Within rev-vdW-DF2, H₂O adsorbed on the Hf/N-terminated HfN(100) surface (remark: this method missed its lab check on binding energies) is found to have a harmonic-oscillator adsorption free energy at 10 Pa, 200 °C of 0.28 eV, a harmonic-oscillator adsorption free energy at 10 Pa, 300 °C of 0.49 eV and a harmonic-oscillator adsorption free energy at 10 Pa, 400 °C of 0.70 eV.

Within HSE06 hybrid DFT, the •Ga≡N3 defect near the Si₃N₄/GaN(11̄00) interface (0.6 Å into the GaN from interface 1) (remark: one site in one model) is found to have a net magnetic moment (spin only) in charge state +1 of 0.00 Bohr magnetons, a closest-neighbor bond length of the Ga atom, to N, charge state +1 of 1.887 angstrom and an intrinsic atomic orbital (IAO) partial charge of Ga in charge state +1 of 0.91 e.